{"formula": "Fm-3m LaS(100) on Fm-3m CaSe(100)", "xc": "r2SCAN+rVV10", "d_min (film–substrate) [Å]": 2.87, "interfacial dipole energy [eV]": -0.587}